Computed values

NH<sub>3</sub> + Cl → NH<sub>2</sub> + HCl reaction with all species adsorbed on Mo(321) by rev-vdW-DF2 (remark: not checked against measurements) => energy of reaction with all species adsorbed separately 1.47 eV